Crystal  Symmetry  System  Method  Remark  Result
single Sr atom on freestanding pristine monolayer 1T-ZrS2  -  -  RPBE on r²SCAN+rVV10 geometries  the same calculation in r2SCAN+rVV10 missed its lab check; may not be converged  relative energy of the permeation transition state (reference: isolated atom) 1.47 eV
vitreous InGaZnO4  -  one He atom  r²SCAN+rVV10  not checked against measurements; a learned potential made the glass; in some cells the energy may include a settling of the glass  overall permeation barrier along the optimal minimum-energy path (MEP) through the glass, referenced to the isolated gas species (5-cell median) 1.58 eV; median ZPE-corrected permeation barrier over 5 cells, from the free gas to the highest point of the easiest path through the amorphous network 1.65 eV; median diffusion barrier over 5 cells (highest point on the lowest-barrier path through the glass, relative to the lowest-energy site) 1.34 eV; diffusion barrier including zero-point energy, from the lowest-energy site to the top of the easiest path through the glass (median over 5 cells) 1.37 eV
methylated amorphous SiO2 (a model of SiOCH), with 2.8 Si-CH3 and 1.4 OH per nm²  -  tricarbonyl(trimethylenemethane)ruthenium adsorbed, 1.45 nm² cell, gas at 10 Pa  transition-state theory on r²SCAN+rVV10  not checked against measurements; one patch of a glass that a learned potential made; the slab may have a lower form  log10 of the fractional coverage of physisorbed or chemisorbed intact molecules in equilibrium with the gas at 250 °C, not counting reactions -8.4
rupture of the Si–O bond of Si(OSiH3)2(OH)-OSiH3 (a molecular model of SiO2) by F⁻-assisted water attack in aqueous medium  -  associative attack at 1 molar etchant, with 3 more water molecules included explicitly  LC-ωPBE-D3(BJ)/SMD//B3LYP-D4  this method missed its lab check  G_rel of the reactant complex (RC) at 25 °C, with the infinitely separated reactants set to zero 24.2 kJ mol⁻¹; first transition-state free energy referenced to the reactants at infinite separation (silicon–oxygen bond formation, 25 °C) 63.2 kJ mol⁻¹; G_rel of the 1st intermediate (adduct, T = 25 °C, referenced to separated reactants) 56.9 kJ mol⁻¹; relative Gibbs energy of TS2 (2 H transfers, 25 °C, separated reactants = 0) 70.4 kJ mol⁻¹; Gibbs free energy of the second intermediate (adduct) relative to the separated reactants at 25 °C 62.6 kJ mol⁻¹; ΔG(INT3, adduct) vs. separated reactants at 25 °C 68.1 kJ mol⁻¹
atomic nitrogen occupying a subsurface interstice of nickel/silicon-terminated NiSi(111)  -  axes b < a < c, the most weakly bound atom of an adsorbed layer of 10.4 N atoms/nm² (8 per cell), with the others left on the surface, most stable site up to 2.15 Å deep  RPBE on rescaled rev-vdW-DF2 geometries  the same calculation in rev-vdW-DF2 missed its lab check on pure metals; a whole plane shifted sideways, so it may depend on the slab's size; metastable, as a structure with a displaced host atom lies lower  energy relative to the adsorbed state N* 0.54 eV
Cu segregated at the Σ5 (210)[001] symmetric tilt grain boundary in fcc Ir  -  areal solute density 1/0.83 nm⁻²  PBEsol  only its sign in r2SCAN was checked against measurements; the fracture surfaces are metastable  Rice-Wang strengthening energy per solute atom (positive = strengthening, negative = embrittling), solute in its most stable site on either fracture surface -1.22 eV
La-Ta co-doped m-ZrO2 (P21/c), 6.25 cat% La and 6.25 cat% Ta  -  0 GPa, Zr28La2Ta2O64 quasirandom supercell, single configuration  PBEsol  -  mean static dielectric constant at fixed strain 22.1; minimum principal static dielectric constant (clamped, constant strain) 17.8; intermediate principal low-frequency dielectric constant at constant strain, ionic plus electronic 23.2; maximum principal static dielectric constant, strain-clamped 25.4
β-Ga2O3  C2/m  As on O's site, threefold (two tetrahedral Ga neighbors) O site, charge +1, no free-carrier scattering, 1e20 defects/cm³, 300 K, relaxation-time approximation  HSE06 (partly with r²SCAN force constants) + T-matrix and Boltzmann transport  the same calculation in r2SCAN missed its lab check on dopants that give free carriers; the defect's scattering is probably a little low  phonon frequency f_50 at 50% of the accumulated κph 2.0 THz; phonon MFP at 50% thermal conductivity accumulation 71 nm